Simulation summary

[DD-r2SCAN] Si-I, Tc on a lattice site (TcSi), net spin 2 μB at charge +1 and 1 μB at charge 0: donor level (+/0) above E_v = 0.05 eV, donor level (+/0) below E_c = 1.10 eV; vs experimental value: Si (Fd-3m): defect level below the conduction band 0.35 eV (for Tc, donor)
[HISS] baddeleyite (ZrO₂), N interstitial (Nᵢ), net spin 0 μB at charge -1 and 1 μB at charge -2 (remark: one charge is never the lowest (negative U); this method missed its lab check): double acceptor level (−/2−) above E_v = 5.19 eV, double acceptor level (−/2−) below E_c = 0.95 eV
[DD-r2SCAN] cubic Y₂O₃, Bi at the Y position (BiY), on the Y site with 6 O neighbours at a mean 2.28 Å, net spin 1 μB at charge -1 and 0 μB at charge -2, in a metastable form at charge -1 (remark: one charge is never the lowest (negative U)): double acceptor level (−/2−) above E_v = 5.15 eV, double acceptor level (−/2−) below E_c = 1.67 eV
[hybrid DFT (HSE06)] monoclinic HfO₂, Nb–N defect pair (NbHf–NO), in its lowest form at each charge (remark: the pair may not be bound; its two charges lie on unlike sites or axes; not checked against measurements): double acceptor level (−/2−) above E_v = 4.89 eV, pressure coefficient of the (-1/-2) charge transition level with respect to the valence band edge = 29 meV/GPa, pressure dependence of the (-1/-2) level depth below E_C, d(E_C − E_T)/dP = -29 meV/GPa
[DD-RSH-CAM] ordered Mg₀.₅Zn₀.₅O (space group Pmc2₁), Ar interstitial (Arᵢ), an ordered alloy (remark: the carriers may be the host's own; a lower state may be missing; the guest may have taken a host atom's site; the host's gap may be too wide; this method missed its lab check): transition level (2+/0) above E_v = 2.67 eV, transition level (2+/0) below E_c = 3.06 eV
[DFT (r2SCAN)] 3C-SiC (space group F4̄3m), Fe at the Si position (FeSi), net spin 3 μB at charge +1 and 4 μB at charge 0 (remark: a lower electronic state was found; this method missed its lab check): donor level (+/0) above E_v = 0.50 eV, donor level (+/0) below E_c = 1.22 eV
[hybrid DFT (HSE06)] ordered Hf₀.₅Zr₀.₅O₂ (space group Pc), vacancy–La defect pair (VO–LaZr), on the O site with 1 Hf + 2 Zr neighbours at a mean 2.11 Å, net spin 0 μB at charge +1 and 1 μB at charge 0: donor level (+/0) above E_v = 3.94 eV, donor level (+/0) below E_c = 1.67 eV
[hybrid DFT (HSE06)] Pb₂ZrTiO₆ (space group R3m), Co interstitial (Coᵢ) (remark: a lower state may be missing; less sure for a partly filled d or f shell; the host's gap is unsure; this method missed its lab check): triple donor level (3+/2+) above E_v = 1.31 eV, triple donor level (3+/2+) below E_c = 2.61 eV, double donor level (2+/+) above E_v = 2.46 eV, double donor level (2+/+) below E_c = 1.46 eV
[HISS] quartz (SiO₂) (space group P3₂21), F–C defect pair (FO–CSi), net spin 0 μB at charge +1 and 1 μB at charge 0, in a metastable form at charge 0 (remark: this method missed its lab check): donor level (+/0) above E_v = 5.82 eV, donor level (+/0) below E_c = 3.16 eV
[DFT (r2SCAN)] rutile SnO2 (space group P42/mnm), Mo on Sn's site, in its lowest form at each charge (remark: one charge would lose its carrier to a band; not checked against measurements): donor level (+/0) above E_v = 2.01 eV, pressure coefficient of the (+1/0) charge transition level with respect to the valence band edge = 16 meV/GPa, pressure dependence of the (+1/0) level depth below E_C, d(E_C − E_T)/dP = 37 meV/GPa
[DD-RSH-CAM + a hydrogenic model with r2SCAN's band mass] alpha-SnO (space group P4/nmm), Br at the O position (BrO) (remark: an unsure finite-size correction; the host's gap may be too wide; this method missed its lab check): donor level (+/0) above E_v = 0.55 eV